Computed values

Al<sub>3</sub>SbO<sub>7</sub> in R3m, rhombohedral, on the lattice of Al3PO7 | evGW@r2SCAN | calculated bandgap 4.90 eV